Computed values

When an F atom (bonded to C; one of 2 alike) of intact adsorbed CHF3 on fluorinated monoclinic HfO2(001), with 7.6 bridging F per nm² (coverage 0.95 per nm²) is calculated with r2SCAN ΔSCF on r2SCAN+rVV10 geometries (remark: not checked against measurements; one of several forms of this termination; the surface is metastable, as it has a lower form), the F 1s BE shift (reference: F attached to C in CHF3 vapor) is -0.26 eV, the F 1s CLS in the initial-state approximation, relative to F bonded to C in isolated CHF3 molecules is 0.79 eV and the screening contribution to the F 1s binding energy shift with respect to F bound to C in gaseous CHF3 is -1.05 eV.
When an F atom (bonded to C; one of 3 alike) of intact adsorbed CF3COOH on clean monoclinic ZrO2(-111) surface (surface coverage 0.75 nm⁻²) is calculated with r2SCAN ΔSCF on r2SCAN+rVV10 geometries (remark: not checked against measurements; at best metastable, as a reacted form is lower; a bond of the surface opens), the F 1s BE shift (reference: F attached to C in CF3COOH vapor) is -1.81 eV, the F 1s CLS in the initial-state approximation, relative to F bonded to C in isolated CF3COOH molecules is -0.69 eV and the screening contribution to the F 1s binding energy shift with respect to F bound to C in gaseous CF3COOH is -1.12 eV.
We ran r2SCAN ΔSCF on r2SCAN+rVV10 geometries on an F atom (bonded to 2 In of the surface; F-surface In 2.21 to 2.30 Å) of reacted NF3 (split into NO (with O from the slab, on O) and 3 × F (on In)) on bare bixbyite In2O3(111) (coverage 0.56 per nm²) (remark: not checked against measurements; other products may be lower) and found that its F 1s BE shift (reference: F attached to N in NF3 vapor) is -5.13 eV, its F 1s CLS in the initial-state approximation, relative to F bonded to N in isolated NF3 molecules is -2.84 eV and its screening contribution to the F 1s binding energy shift with respect to F bound to N in gaseous NF3 is -2.29 eV.
When an F atom (bonded to C; one of 2 alike) of intact adsorbed CHF3 on bare anatase-phase TiO2 (101) substrate (surface coverage 0.86 nm⁻²) is calculated with HSE06 ΔSCF on r2SCAN+rVV10 geometries (remark: not checked against measurements), the F 1s BE shift (reference: F attached to C in CHF3 vapor) is -0.82 eV.
When an F atom (bonded to C, and to Al of the surface) of intact adsorbed CH2F2 on bare alpha-Al2O3 (0001) (surface coverage 0.73 nm⁻²) is calculated with PBEsol ΔSCF on r2SCAN+rVV10 geometries (remark: not checked against measurements), the F 1s BE shift (reference: F attached to C in CH2F2 vapor) is 0.09 eV.
We ran PBEsol ΔSCF on r2SCAN geometries on Ca on La's site next to F on O's site in rhombohedral LaAlO3 (R-3c) (charge 0, atom: F with 2 Al at 2.01 to 2.02 Å, 1 Ca at 2.51 Å and 3 La at 2.75 to 3.02 Å, part of the defect) (remark: such values missed their lab check, which had only other elements) and found that its F 1s core-level shift with respect to F_O in the +1 charge state is -0.27 eV.
When an F atom (bonded to S; one of 2 alike) of intact adsorbed SF4 on adsorbate-free Rh(111) (surface coverage 1.01 nm⁻²) is calculated with r2SCAN ΔSCF on r2SCAN+rVV10 geometries (remark: not checked against measurements), the ΔE_B(F 1s) + Φ(adsorbate-free surface), relative to gaseous SF4 F bonded to S at 1.56 Å is -5.17 eV, the initial-state part of the F 1s shift (relative to F bonded to S in gaseous SF4, F-S 1.56 Å, after adding the adsorbate-free surface's work function) is -1.69 eV and the final-state (screening) part of the F 1s shift (relative to F bonded to S in gaseous SF4, F-S 1.56 Å, after adding the adsorbate-free surface's work function) is -3.48 eV.
When the (F_{O}–Zr_{La}) defect complex in hexagonal lanthanum(III) oxide (P-3m1, #164) (charge +2, on the O site with 6 La at 2.73 Å, atom: F with 5 La at 2.65 to 2.89 Å, 6 O at 2.96 to 3.18 Å and 1 Zr at 3.19 Å, part of the defect) is calculated with HSE06 ΔSCF on r2SCAN geometries (remark: such values missed their lab check, which had only other elements), the F 1s core-level shift with respect to F_O in the +1 charge state is -0.13 eV.
We ran HSE06 ΔSCF on r2SCAN+rVV10 geometries on an F atom (bonded to Si and Ge of the surface) of reacted XeF2 (split into Xe (with no bond to the surface), F (on Ge and Si) and F (on Si)) on Si0.5Ge0.5(100)-(2×1) slab whose dimer atoms each carry one Cl (surface coverage 0.82 nm⁻²) (remark: not checked against measurements; one random arrangement of the alloy; other products may be lower) and found that its F 1s BE shift (reference: F attached to Xe in XeF2 vapor) is 0.63 eV.
We ran PBEsol ΔSCF on r2SCAN+rVV10 geometries on an F atom (in C5HF6O2; bonded to C; one of 6 alike) of reacted hexafluoroacetylacetone (enol) (split into C5HF6O2 (on Si) and H (on O)) on dried a-SiO2 with strained, exposed Si atoms and 1.4 free OH groups per nm² (surface coverage 0.69 nm⁻²) (remark: not checked against measurements; one small patch, and a learned potential made the glass; the surface is metastable, as it has a lower form; other products may be lower) and found that its core-level F 1s binding-energy shift relative to F bonded to C in gaseous Hhfac, a mean over 6 such atoms is -0.72 eV.
When an F atom (bonded to C; one of 6 alike) of intact adsorbed hexafluoroacetylacetone (enol) on (0001) face of wurtzite-structure ZnO after hydroxylation, carrying 5.6 OH bridges per nm² (surface coverage 0.92 nm⁻²) is calculated with HSE06 ΔSCF on r2SCAN+rVV10 geometries (remark: not checked against measurements; the slab has an unscreened polarization field; a bond of the surface opens), the core-level F 1s binding-energy shift relative to F bonded to C in gaseous Hhfac, a mean over 6 such atoms is -3.32 eV.
We ran PBEsol ΔSCF on r2SCAN+rVV10 geometries on an F atom (in F5W; bonded to W; F-W 1.89 Å; one of 4 alike) of the adsorbed product of the step WF6 → WF5* + F* on bare Pd(111) (coverage 0.95 per nm²) (remark: not checked against measurements; the product may have lower forms) and found that its ΔBE(F 1s) vs. F bonded to W in WF6(g) (adsorbate-free surface work function Φ added) is -4.26 eV.
We ran r2SCAN ΔSCF on r2SCAN+rVV10 geometries on an F atom (in C4F3; bonded to C; F-C 1.31 Å; one of 2 alike) of reacted hexafluorobutadiene (split into 3 × F (on Al and Ru) and C4F3 (on Al and Ru)) on clean RuAl(110) (surface coverage 1.00 nm⁻²) (remark: not checked against measurements; other products may be lower) and found that its ΔE_B(F 1s) + Φ(adsorbate-free surface), relative to gaseous C4F6 F bonded to C at 1.31 Å is -2.55 eV, its initial-state part of the F 1s shift (relative to F bonded to C in gaseous C4F6, F-C 1.31 Å, after adding the adsorbate-free surface's work function) is -0.24 eV and its final-state (screening) part of the F 1s shift (relative to F bonded to C in gaseous C4F6, F-C 1.31 Å, after adding the adsorbate-free surface's work function) is -2.31 eV.
When an F atom (in F6Mo; bonded to Mo; one of 4 alike) of reacted MoF6 (split into F5MoO (with O from the slab, on Ga) and F (on Ga)) on (010) β-Ga2O3 hydroxylated to 5.8 bridging and 5.8 terminal OH/nm² (surface coverage 0.73 nm⁻²) is calculated with r2SCAN ΔSCF on r2SCAN+rVV10 geometries (remark: not checked against measurements; other products may be lower), the F 1s BE shift (reference: F attached to Mo in MoF6 vapor) is -3.42 eV, the F 1s CLS in the initial-state approximation, relative to F bonded to Mo in isolated MoF6 molecules is -2.50 eV and the screening contribution to the F 1s binding energy shift with respect to F bound to Mo in gaseous MoF6 is -0.92 eV.
We ran HSE06 ΔSCF on r2SCAN+rVV10 geometries on an F atom (in C2F3O2; bonded to C; one of 3 alike) of the adsorbed product of the step OH* + CF3COOH → O2CCF3* + H2O on rutile SnO2(110) hydroxylated to 4.7 terminal OH and 4.7 bridging OH per nm² (surface coverage 0.78 nm⁻²) (remark: not checked against measurements; the product may have lower forms) and found that its F 1s BE shift (reference: F attached to C in CF3COOH vapor) is -1.52 eV.
When an F atom (in C5H3F6O2; bonded to C; one of 6 alike) of reacted hexafluoroacetylacetone (enol) (turned into C5H3F6O2 (with H from the slab, on Si)) on Si(100)-(2×1), with one H on each dimer atom (coverage 0.85 per nm²) is calculated with HSE06 ΔSCF on r2SCAN+rVV10 geometries (remark: not checked against measurements; other products may be lower), the core-level F 1s binding-energy shift relative to F bonded to C in gaseous Hhfac, a mean over 6 such atoms is -1.74 eV.
We ran HSE06 ΔSCF on r2SCAN+rVV10 geometries on an F atom (bonded to Xe) of intact adsorbed XeF2 on bare GaN(10-10) (coverage 1.01 per nm²) (remark: not checked against measurements; at best metastable, as a reacted form is lower; less sure, as electrons probably drifted into a level that the hole pulls down) and found that its F 1s BE shift (reference: F attached to Xe in XeF2 vapor) is -2.63 eV.
When an F atom (bonded to C; F-C 1.33 Å; one of 3 alike) of intact adsorbed hexafluoroacetylacetone (enol) on pristine surface of amorphous InGaZnO4 (surface coverage 0.86 nm⁻²) is calculated with r2SCAN ΔSCF on r2SCAN+rVV10 geometries (remark: not checked against measurements; one small patch, and a learned potential made the glass; at best metastable, as a reacted form is lower; a bond of the surface opens), the core-level F 1s binding-energy shift (relative to F bonded to C in gaseous Hhfac, F-C 1.35 Å) is -0.27 eV, the initial-state part of the F 1s shift (relative to F bonded to C in gaseous Hhfac, F-C 1.35 Å) is 0.51 eV and the final-state (screening) part of the F 1s shift (relative to F bonded to C in gaseous Hhfac, F-C 1.35 Å) is -0.78 eV.
When an F atom (in C5HF6O2; bonded to C; one of 6 alike) of reacted hexafluoroacetylacetone (enol) (split into C5HF6O2 (on Cu) and H (on O)) on clean Cu2O(111) (surface coverage 0.81 nm⁻²) is calculated with r2SCAN ΔSCF on r2SCAN+rVV10 geometries (remark: not checked against measurements; another termination may be more stable; the surface is metastable, as it has a lower form; includes a rearrangement of the slab; other products may be lower; less sure, as electrons probably drifted into a level that the hole pulls down), the core-level F 1s binding-energy shift relative to F bonded to C in gaseous Hhfac, a mean over 6 such atoms is -1.46 eV and the final-state (screening) part of the F 1s shift (relative to F bonded to C in gaseous Hhfac, a mean over 6 such atoms) is -1.46 eV.
When an F atom (in F4Mo; bonded to Mo, and to Al of the surface; F-Mo 2.17 Å, F-surface Al 1.79 Å; one of 2 alike) of reacted MoF6 (split into F4Mo (on Al and N) and 2 × F (on Al)) on clean AlN(10-10) (surface coverage 1.08 nm⁻²) is calculated with r2SCAN ΔSCF on r2SCAN+rVV10 geometries (remark: not checked against measurements; other products may be lower; less sure, as electrons probably drifted into a level that the hole pulls down), the F 1s BE shift (reference: F attached to Mo in MoF6 vapor) is -2.47 eV and the screening contribution to the F 1s binding energy shift with respect to F bound to Mo in gaseous MoF6 is -1.04 eV.